DFT results

Q: What does r2SCAN+rVV10 give for Ti3VS8 in R-3m?
A: The nearest neighbours (V–S) is 2.38 Å and the nearest neighbours (Ti–S) is 2.41 Å.

Q: What does r2SCAN+rVV10 give for MnCr2GeTe6 in R3?
A: The volume is 26.3 Å³/atom.